{"compound": "C₂HgN₂", "space_group": "I4̄2d, no. 122", "system": "under an applied pressure of 2 GPa", "method": "rVV10", "computed band gap [eV]": 4.4}
{"compound": "ZnF₂", "space_group": "R3̄m, no. 166", "method": "HSE06+D3(BJ)", "computed direct gap E_g,dir [eV]": 6.455, "lab value": "ZnF2 (P42/mnm): band gap = 7.0 eV"}
{"compound": "La₂Y₂O₄TeSe", "space_group": "Amm2, no. 38", "system": "biaxial ε_∥ = +2%, (001) plane", "method": "HSE06 hybrid DFT", "computed band gap [eV]": 2.8}
{"compound": "Hf₂Si", "space_group": "I4/mcm, no. 140", "system": "biaxial ε_∥ = +1.2%, (001) plane", "method": "BEEF-vdW", "minimum optical phonon frequency ω_min at the Γ point (imaginary modes negative) [cm-1]": 106.5}